Simulation summary

formula, case, functional, remark, result
"silanol-terminated SiO2 (α-cristobalite, (101) face) with 4.9 single ≡Si–OH sites per nm²", "O atom (in Cl2H2O2W; bonded to H and W; accepting an H bond from O; one of 2 alike) of the adsorbed product of the step O-WCl3(OH)* + H2O → O-WCl2(OH)2* + HCl (earlier: WCl5 binds at O-H and loses Cl as HCl, then H2O replaces the grafted group's Cl with OH, releasing HCl), surface coverage 0.61 nm⁻²", r2SCAN+rVV10, the product may have lower forms, oxygen–hydrogen bond length 0.97 Å; oxygen–tungsten bond length 1.93 Å; H···A contact length of the accepted hydrogen bond (D = O) 1.73 Å; vertical position with respect to the top non-H surface atom prior to adsorption 1.2 Å
"OH-terminated m-HfO2(-111) (terminal OH: 2.3 nm⁻², bridging OH: 2.3 nm⁻²)", "surface O atom (bonded to H and 3 Hf; donating an H bond to Cl; 1.2 Å below the adsorbate-free surface's top heavy atom) beside reacted WCl6 (split into Cl5W (on Hf and O) and Cl (on Hf)), surface coverage 0.76 nm⁻²", r2SCAN+rVV10, other products may be lower, oxygen–hydrogen bond length 0.97 Å; min. O-Hf bond distance 2.26 Å; O-Hf bond length (max) 2.35 Å; H···Cl distance of the donated hydrogen bond 2.26 Å
bare W(110), "O atom (bonded to H and C, and to W of the surface) of intact adsorbed CF3COOH, coverage 0.88 per nm²", r2SCAN+rVV10, -, oxygen–hydrogen bond length 0.97 Å; oxygen–carbon bond length 1.45 Å; O(adsorbate)-W(surface) bond distance 2.23 Å; vertical position with respect to the top non-H surface atom prior to adsorption 2.2 Å